DFT results

DD-r2SCAN gives the vacancy-Si pair (VC–SiC) in 4H-carborundum (in its lowest form at each charge) (remark: not checked against measurements) a relaxation volume ΔV_rel of the 0 charge state of 12.8 Å3, a strain derivative of the formation energy in charge state 0 under tensile biaxial strain in the (001) plane of -377 meV/%, a dE_f/dε for uniaxial stress ∥ [100] (ε > 0 in tension, q = 0, min. over orientations) of -221 meV/% and a strain sensitivity of the defect formation energy under [100] uniaxial tensile stress, signed maximum over orientations (q = 0) of -9 meV/%.